First-principles data

crystal & space group & system & functional & remark & theoretical electronic band gap [eV] & experiment \\
\hline
ZrCoGe & Pnma, #62 & +1% uniaxial strain parallel to [010] & HISS & - & 0.00 & - \\
MgZn3S3Te & P3m1, #156 & [0001]–[1-100] shear strain: +6.75% & MS-B86bl & - & 0.70 & - \\
La2YSbAs & Pmc21, #26 & - & GGA-PBEsol & - & 0.00 & - \\
InTe2 & P-3m1, #164 & - & r²SCAN+SOC & - & 0.00 & - \\
MgZn7O8 & P3m1, #156 & - & LAK & - & 1.76 & - \\
Li3NpO4 & Fmmm & - & HSE & doubtful & 0.00 & - \\
CoRuBr6 & C2/m, #12 & - & vdW-DF2 & - & 0.00 & - \\
hexagonal La2O2S & P-3m1, #164 & -3% uniaxial strain parallel to [1-100] & r²SCAN & - & 3.30 & - \\
ScNbCu4Ga2 & P4/mmm, #123 & - & PBEsol+DMFT & - & 0.00 & - \\
Fe5SnAl4 & P4/mmm & - & LDA & - & 0.00 & - \\
N-Nb2O5 & C2/m, #12 & (001)-plane biaxial strain: -3.6% & M08-SO & - & 6.64 & unstrained Nb2O5 (U3O8 type): band gap 3.3 eV \\
CaCr2In4 & I4/mmm & - & r²SCAN & not the ground state & 0.00 & - \\